DFT results

Task: estimate the LDA (VWN) result for rhombohedral LaTaP₂Cl₂ in R3̄m (at 4 GPa).
Answer: calculated band gap 0.0 eV

Task: estimate the optB88-vdW result for a 2D sheet of SnSSe (+1.2% uniaxial strain along a shortest lattice vector) (remark: doubtful).
Answer: ionization potential 6.9 eV

Task: estimate the PBE+D3(BJ) result for tetragonal LiCuBr₂ in P4̄m2 (-0.75% biaxial strain in the (001) plane).
Answer: static dielectric constant 6

In the lab, LiNbO3 (R3c) shows an optical gap of 3.72 eV (single crystal, nominally pure, congruent composition (Li-deficient), optical transmission edge).
Task: estimate the PBE0@PBE result for trigonal LiNbO₃.
Answer: calculated band gap 6.2 eV

Q: What does DFT-LDA give for Nb5C6 in P63/mcm?
A: The formation energy is -0.1 eV/atom.

Task: estimate the HSE06@PBE result for orthorhombic AlBP₂ in Pmm2.
Answer: calculated band gap 1.0 eV

Q: What does rSCAN give for a 2D sheet of ordered In₀.₅Ga₀.₅Te?
A: The calculated band gap is 1.7 eV.

Q: What does WC give for SrZn2Ge2 in I4/mmm?
A: The density of states within about 0.2 eV of the Fermi level is 0.232 states/eV per atom.

Task: estimate the GGA-PBEsol result for LuH2 in Fm-3m (on the lattice of LaH2).
Answer: mean distance to the nearest neighbour 2.421 Å and mean distance from the Lu site to its 8 nearest neighbours 2.421 Å

Q: What does GGA-PBE give for rhombohedral In₄GaAl₂As₇ in R3m?
A: The volume is 27 Å³/atom.

Task: estimate the GGA-PBEsol result for monoclinic SrC₂N₂Se₂ in C2/c (-3.6% uniaxial strain along [001]) (remark: doubtful).
Answer: electron effective mass 1.41 m_e

Task: estimate the PBEsol+D3(BJ) result for a sheet of In2Te3 (-2% biaxial strain in its plane).
Answer: work function 5.0 eV

Q: What does TPSS give for hexagonal Li₂AgP in P6₃/mmc?
A: The density of states within about 0.2 eV of the Fermi level is 0.070 states/eV per atom.

Task: estimate the PW91 result for a 2D sheet of ordered CdS₀.₅Se₀.₅.
Answer: calculated smallest direct gap 1.806 eV

Task: estimate the GGA-PBE result for TiCuAl2 in P4/mmm.
Answer: density of states within about 0.2 eV of the Fermi level 0.454 states/eV per atom and mean Fermi velocity 4.589 10⁵ m/s

Q: What does MACE-MPA-0 (machine-learned potential) give for Zn3WN4 in Pmn21?
A: The volume is 13 Å³/atom.

Task: estimate the PET-OMAD-S (machine-learned potential) result for Ta2CSi in R-3m.
Answer: lowest optical phonon at the zone centre (negative if imaginary) 108.8 cm⁻¹

Task: estimate the r2SCAN meta-GGA result for TiSiO4 in P2 (-3.6% uniaxial strain along [010]).
Answer: volume 16 Å³/atom

Task: estimate the GGA-PBE result for tetragonal Ti₂CoCu in P4/mmm.
Answer: lattice constant a 2.973 Å, lattice constant c 6.289 Å, density 6.519 g/cm³, mean distance to the nearest neighbour 2.605 Å, shortest distance from Ti to its first shell of neighbours 2.584 Å and longest distance from Ti to its first shell of neighbours 3.285 Å

Task: estimate the GGA-PBEsol result for YbSnWO6 in P4mm (remark: 4f levels left out).
Answer: calculated smallest direct gap 0.852 eV

Task: estimate the GGA-PBEsol result for trigonal ZrVN₂ in P3̄m1.
Answer: longitudinal speed of sound in a polycrystal 8.426 km/s, transverse speed of sound in a polycrystal 4.909 km/s and elastic Debye temperature 745.5 K

As measured, unstrained TiO2 (anatase, I41/amd) has an electron mass of 1 m_e (approximate).
Task: estimate the GGA-PBE result for TiO₂-II in Pbcn (-3% biaxial strain in the (010) plane) (remark: doubtful).
Answer: electron effective mass 2.14 m_e

In the lab, Ta2O5 (phase not stated) shows a formation enthalpy of -486 kcal/mol (298 K).
Q: What does DFT-LDA give for orthorhombic Ta₂O₅ in Cmmm (started as Cmmm)?
A: The formation energy is -3.2 eV/atom.

When Co2MnGa (Fm-3m) is measured, the ordered moment is 3 μB (L21, for Mn).
Task: estimate the GGA-PBEsol result for Heusler Co₂MnGa in Fm3̄m.
Answer: elastic constant C12 193.9 GPa, elastic constant C44 159.8 GPa, largest spin moment on one atom 2.573 μB, Poisson's ratio (Hill average) 0.314, longitudinal speed of sound in a polycrystal 6.255 km/s and transverse speed of sound in a polycrystal 3.259 km/s